Computed values

Crystal, System, Theory, Remark, Result
"interstitial B at the MoSi₂(110)/TaN(0001) coincidence interface (tetragonal MoSi₂, Ta-terminated WC-type TaN)", "one impurity atom per 0.71 nm², near-coincidence match of 4:9 surface cells, in-plane rotation 0.1°, misfit accommodated by straining TaN 2.8% and 2.5%", r2SCAN meta-GGA, "not checked against measurements; an idealized interface, with no sites tried inside the TaN; the host has moments that may be an artifact; the conductor would break within itself first", "fracture-surface segregation energy of an interstitial solute relative to bulk MoSi₂, solute on the TaN side (negative if bound) -2.87 eV"
interstitial F at the coincidence interface of tetragonal MoSi2(110) with Ti-terminated TiN(111), "one solute atom per 0.71 nm², matched at 4:9 surface cells, rotated by 0.1°, TiN strained by 0.9% and 0.6%", r2SCAN meta-GGA, "not checked against measurements; an idealized interface, with no sites tried inside the TiN; the conductor would break within itself first", "free-surface segregation energy from an interstitial site in bulk MoSi₂ (negative if bound), solute on the MoSi₂ fracture surface -6.37 eV"
"O (interstitial) at the MoSi₂(110)∥SiC(111) coincidence interface (tetragonal MoSi₂, Si-terminated 3C-SiC)", "one impurity atom per 0.71 nm², near-coincidence match of 4:9 surface cells, in-plane rotation 0.1°, misfit accommodated by straining SiC -2% and -2.3%", r2SCAN meta-GGA, "not checked against measurements; an idealized interface, with no sites tried inside the SiC; includes a transfer of charge that parted faces wouldn't have", "fracture-surface segregation energy of an interstitial solute relative to bulk MoSi₂, solute on the SiC side (negative if bound) -5.36 eV"
interstitial N at the coincidence interface of tetragonal MoSi2(110) with N-terminated wurtzite AlN(000-1), "one impurity atom per 0.71 nm², near-coincidence match of 4:9 surface cells, in-plane rotation 0.1°, misfit accommodated by straining AlN -2.8% and -3.1%", r2SCAN meta-GGA, "not checked against measurements; an idealized interface, with no sites tried inside the AlN; the conductor would break within itself first; the fracture surfaces are metastable", "free-surface segregation energy from an interstitial site in bulk MoSi₂ (negative if bound), solute on the MoSi₂ fracture surface -3.89 eV"
interstitial B at the coincidence interface of tetragonal MoSi2(110) with β-Si3N4(0001), "one solute atom per 0.53 nm², matched at 3:1 surface cells, rotated by 29.9°, Si3N4 strained by 3.1% and 2.8%", r2SCAN meta-GGA, "not checked against measurements; an idealized interface, with no sites tried inside the Si3N4; the fracture surfaces are metastable; may not be fully relaxed; includes a transfer of charge that parted faces wouldn't have", "fracture-surface segregation energy of an interstitial solute relative to bulk MoSi₂, solute on the Si₃N₄ side (negative if bound) -2.48 eV"